HSE06+D3 run on ZrS2I2 (P-1), under biaxial strain of +1.5% in the (001) plane finished: longest Zr–neighbour distance in the first coordination sphere = 3.394 Å, lattice strain Δd/d_0 of the (001) planes = -0.750 %
optB88-vdW run on Sc6Ru4FeCo (P4/mmm), +2% uniaxial strain along [100] finished: average DOS within approximately ±0.4 eV of the Fermi level = 0.852 states/eV per atom, spin polarisation near the Fermi level = -22.71 %, largest on-site spin moment = 1.542 μ_B
DFT-PBEsol run on Ba4PtNi (C2/m) finished: V/N = 41 Å³ per atom
MACE-MPA-0 (machine-learned potential) run on TaMoIr6 (P-6m2) finished: E_form = -0.5 eV/atom